- Mg2Zn3STe4 in R3m: MACE-MPA-0+D3(BJ) (machine-learned potential) wavenumber of the lowest-lying optical phonon at the Brillouin zone centre (negative if imaginary) 27.00 cm⁻¹
- LiSc2In in Cmcm: HSE06 formation energy per atom -0.30 eV atom⁻¹
- LaY2Ga in P4/mmm: PBEsol c13 33.02 GPa, c33 53.54 GPa, c44 41.69 GPa, intraband plasma frequency ωp (isotropic average) 3.673 eV, Drude plasma frequency for light polarized in the basal plane 3.878 eV, ωp ∥ c 3.224 eV
- silver tellurate in Fddd: MACE-MPA-0 (machine-learned potential) (remark: doubtful: it relaxed to a cell whose proportions differ from the given one's by over 8%) cell volume per atom 16.9 Å^3/atom
- MoSeTe in R3m, biaxial ε∥ = +1.5%, (0001) plane: vdW-DF-cx calculated Eg 0.57 eV
- Li2Al2Se3Te in C2: SevenNet-0+D3(BJ) (machine-learned potential) (remark: without LO-TO splitting) highest optical phonon frequency at Γ 361 cm⁻¹
- Cs2RuO2Cl4 in I4/mmm: r2SCAN lattice parameter along the a axis 7.290 Å, c 9.918 Å, density ρ 3.407 g/cc, avg. NN distance rNN 2.439 Å
- BaPtBiO6 in P312: HSE06 (remark: doubtful: the run may have ended in a false, metastable or unconverged electronic or spin state) wavenumber of the lowest-lying optical phonon at the Brillouin zone centre (negative if imaginary) -402.1 cm⁻¹
- MnP-type nickel monosilicide, ε = -3% along [001], all other strain components zero: r2SCAN λ 0.218, 300 K electron mean free path 15.87 nm
- CsLaIn2I6 in R3, biaxial ε∥ = +0.8%, (0001) plane: PET-OMAD-S+D3(BJ) (machine-learned potential) cell volume per atom 43.9 Å^3/atom
- TaW4Mo in Cmm2: MACE-MPA-0 (machine-learned potential) Hill-averaged shear modulus GH 129.3 GPa, Hill-averaged Young's modulus 344.4 GPa, ν (Hill average) 0.332, longitudinal sound velocity vl (polycrystalline) 5.468 km/s, shear sound speed (polycrystalline) 2.745 km/s, Debye characteristic temperature from elastic data 361.4 K
- In2Al2P3As in R3m, -1% uniaxial strain along [0001]: r2SCAN lattice parameter along the a axis 4.060 Å, c 39.50 Å, density ρ 3.987 g/cc, avg. NN distance rNN 2.436 Å, minimum distance from In to its nearest neighbors 2.515 Å, longest In–X distance (X = first-shell neighbor) 2.559 Å
- Mn2Co3Tl in Cmmm, cell parameters taken from Mn2Co3Al: PET-OMat-S (machine-learned potential) wavenumber of the lowest-lying optical phonon at the Brillouin zone centre (negative if imaginary) 91.47 cm⁻¹
- InSbSSe2 in P3m1, sheared by +1.5% between the [11-20] and [1-100] axes: LDA wavenumber of the lowest-lying optical phonon at the Brillouin zone centre (negative if imaginary) 42.08 cm⁻¹
- BaScPd2Ga2 in P-3m1, cell parameters taken from BaYPd2Ga2: PBEsol basal-plane ρe-ph at 300 K 40.46 uOhm cm, c-axis resistivity due to electron-phonon scattering at 300 K 108.5 uOhm cm, λ 0.588, 300 K electron mean free path 3.229 nm
- nickel(II) telluride in R-3m, +2% axial strain in the [1-100] direction: LDA wavenumber of the lowest-lying optical phonon at the Brillouin zone centre (negative if imaginary) 83.30 cm⁻¹